Calculated properties

Crystal	Space group	Theory	Calculated band gap [eV]
Li3Zn	I4/mmm, #139	WC	0.00